Task: estimate the HSE06 result for a sheet of Bi4S3Te3 (+1.6% biaxial strain in its plane).
Answer: valence band maximum below the vacuum level 5.95 eV

Task: estimate the HSE06@PBE result for PbSnS2 [P3m1].
Answer: calculated E$_{gap}$ 1.17 eV
As measured, PbSnS2 (Pnma) has an optical gap of 1.05 eV.

Q: What does WC give for CoAg [P-6m2] (-1% uniaxial strain along [11-20])?
A: The electronic DOS in a window of about ±0.2 eV centered on the Fermi energy is 1.127 states/eV per atom, the average v$_F$ is 3.052 10⁵ m/s, the electron spin polarization in an energy window around E$_F$ is -73.96 % and the largest single-site spin moment (m$_{max}$) is 1.792 μB.

Q: What does MACE-MPA-0 (machine-learned potential) give for In$_2$CO [P4/mmm, tetragonal]?
A: The G$_{VRH}$ is 55.44 GPa, the aggregate Young's modulus Y (VRH) is 146.2 GPa, the elastic tensor component C$_{11}$ is 184.1 GPa, the elastic tensor component C$_{12}$ is 89.37 GPa, the elastic tensor component C$_{13}$ is 104.3 GPa and the elastic tensor component C$_{33}$ is 264.4 GPa.

Task: estimate the PBE result for WNi [P4/mmm, tetragonal] (-3.6% biaxial strain parallel to (001), zero out-of-plane strain).
Answer: lowest Γ-point phonon frequency excluding acoustic modes (imaginary reported as negative) 199.2 cm⁻¹

Task: estimate the PBEsol result for CaCu5-type lanthanum pentanickel (+1.6% biaxial strain parallel to (0001), zero out-of-plane strain).
Answer: total magnetic moment per atom 0.24 μB/atom

Q: What does PBEsol give for ScGaAl$_2$N$_4$ [P4mm, tetragonal] (uniaxially strained by -2% along [100])?
A: The strain energy is 5.317 meV per atom and the axial stress under uniaxial loading (tensile positive) is -9.132 GPa.

Q: What does MACE-MPA-0 (machine-learned potential) give for HfZrGeSiSe8 [I-4]?
A: The elastic tensor component C$_{44}$ is 10.66 GPa, the ν$_H$ is 0.380, the v$_L$ (polycrystal) is 3.701 km s⁻¹, the transverse sound velocity v$_t$ of the polycrystalline aggregate is 1.627 km s⁻¹ and the θ$_D$^el is 192.3 K.